Calculated properties

r²SCAN gives trigonal TaTiMo (P3m1, no. 156) a C33 of 260.9 GPa, a C44 of 90.23 GPa, a directionally averaged bare plasma frequency of 4.867 eV, a bare in-plane plasma frequency ωp,ab of 4.351 eV, an intraband plasma frequency ωp (E ∥ c) of 5.762 eV and a mean ρ0 × λ over crystal directions of 8.648 10⁻¹⁶ Ω m². PBEsol predicts that KLaO2 (R-3m) has a C33 of 94.84 GPa, a C44 of 24.79 GPa, a Voigt-Reuss-Hill Poisson ratio ν_VRH of 0.274, a longitudinal wave speed cL in a polycrystal of 5.055 km/s, a speed of sound (shear waves, polycrystal) of 2.822 km/s and a ΘD (elastic) of 355.6 K. PBEsol gives alpha-Zr2N2S ((0001) in-plane biaxial strain of +1.5%) a C33 of 246.8 GPa, a C44 of 99.98 GPa, an energy difference ΔE with respect to the unstrained lattice of 6.685 meV atom⁻¹, a ⟨σ∥⟩ (tension positive) of 4.942 GPa, a Voigt-Reuss-Hill Poisson ratio ν_VRH of 0.276 and a longitudinal wave speed cL in a polycrystal of 6.885 km/s. PBEsol predicts that AgAlTe2 (I-42d) has a C33 of 62.74 GPa, a C44 of 23.70 GPa, a Voigt-Reuss-Hill Poisson ratio ν_VRH of 0.343, a longitudinal wave speed cL in a polycrystal of 3.686 km/s, a speed of sound (shear waves, polycrystal) of 1.800 km/s and a ΘD (elastic) of 194.0 K. PBEsol predicts that rhombohedral Sc2InYN4 (R-3m, no. 166) has a C33 of 368.8 GPa, a C44 of 105.3 GPa, a Voigt-Reuss-Hill Poisson ratio ν_VRH of 0.241, a longitudinal wave speed cL in a polycrystal of 7.717 km/s, a speed of sound (shear waves, polycrystal) of 4.509 km/s and a ΘD (elastic) of 645.0 K. PBEsol predicts that rhombohedral NaYSe2 (R-3m, no. 166) ((0001) in-plane biaxial strain of -2.4%) has a C33 of 66.51 GPa, a C44 of 25.00 GPa, an energy difference ΔE with respect to the unstrained lattice of 9.495 meV atom⁻¹, a ⟨σ∥⟩ (tension positive) of -2.550 GPa, a Voigt-Reuss-Hill Poisson ratio ν_VRH of 0.252 and a longitudinal wave speed cL in a polycrystal of 4.278 km/s. PBEsol predicts that hexagonal LiPt5 (P6/mmm, no. 191) has a C33 of 427.0 GPa, a C44 of 71.40 GPa, a directionally averaged bare plasma frequency of 5.084 eV, a bare in-plane plasma frequency ωp,ab of 5.081 eV, an intraband plasma frequency ωp (E ∥ c) of 5.091 eV and a mean ρ0 × λ over crystal directions of 10.33 10⁻¹⁶ Ω m². PBEsol gives HgZn2SeTe2 (I-4m2) a C33 of 67.22 GPa, a C44 of 28.23 GPa, a Voigt-Reuss-Hill Poisson ratio ν_VRH of 0.323, a longitudinal wave speed cL in a polycrystal of 3.462 km/s, a speed of sound (shear waves, polycrystal) of 1.772 km/s and a ΘD (elastic) of 194.5 K. PBEsol gives InGaP2 (P3m1) (+3.6% uniaxial strain along [0001]) a C33 of 143.4 GPa, a C44 of 31.62 GPa, an energy difference ΔE with respect to the unstrained lattice of 12.39 meV atom⁻¹, a uniaxial normal stress (compression negative) of 5.026 GPa, a Voigt-Reuss-Hill Poisson ratio ν_VRH of 0.249 and a longitudinal wave speed cL in a polycrystal of 5.157 km/s. PBEsol predicts that rhombohedral BaCd (R-3m, no. 166) has a C33 of 51.49 GPa, a C44 of 12.91 GPa, a Voigt-Reuss-Hill Poisson ratio ν_VRH of 0.247, a longitudinal wave speed cL in a polycrystal of 2.743 km/s, a speed of sound (shear waves, polycrystal) of 1.591 km/s and a ΘD (elastic) of 159.6 K. BLYP gives AlB2N2P (P3m1) a C33 of 486.1 GPa, a C44 of 102.1 GPa, a Voigt-Reuss-Hill Poisson ratio ν_VRH of 0.261, a longitudinal wave speed cL in a polycrystal of 10.36 km/s, a speed of sound (shear waves, polycrystal) of 5.894 km/s and a ΘD (elastic) of 901.9 K. PBEsol predicts that tetragonal Nb2VCN2 (I4mm, no. 107) has a C33 of 686.7 GPa, a C44 of 106.2 GPa, a directionally averaged bare plasma frequency of 6.920 eV, a bare in-plane plasma frequency ωp,ab of 7.577 eV, an intraband plasma frequency ωp (E ∥ c) of 5.370 eV and a mean ρ0 × λ over crystal directions of 5.459 10⁻¹⁶ Ω m². PBEsol predicts that tetragonal TaRuN (P4/nmm, no. 129) has a C33 of 466.1 GPa, a C44 of 144.6 GPa, a Voigt-Reuss-Hill Poisson ratio ν_VRH of 0.280, a longitudinal wave speed cL in a polycrystal of 6.246 km/s, a speed of sound (shear waves, polycrystal) of 3.454 km/s and a ΘD (elastic) of 503.4 K. PBEsol gives CaRu2Ge2 (I4/mmm) a C33 of 163.3 GPa, a C44 of 49.65 GPa, a Voigt-Reuss-Hill Poisson ratio ν_VRH of 0.306, a longitudinal wave speed cL in a polycrystal of 5.067 km/s, a speed of sound (shear waves, polycrystal) of 2.679 km/s and a ΘD (elastic) of 341.9 K. PBEsol gives trigonal SrAs2O6 (P-31m, no. 162) a C33 of 149.8 GPa, a C44 of 47.91 GPa, a Voigt-Reuss-Hill Poisson ratio ν_VRH of 0.281, a longitudinal wave speed cL in a polycrystal of 6.438 km/s, a speed of sound (shear waves, polycrystal) of 3.555 km/s and a ΘD (elastic) of 507.2 K. r²SCAN predicts that rhombohedral Ta2Re3 (R-3m, no. 166) has a C33 of 515.6 GPa, a C44 of 157.3 GPa, a directionally averaged bare plasma frequency of 6.215 eV, a bare in-plane plasma frequency ωp,ab of 6.213 eV, an intraband plasma frequency ωp (E ∥ c) of 6.219 eV and a mean ρ0 × λ over crystal directions of 9.211 10⁻¹⁶ Ω m².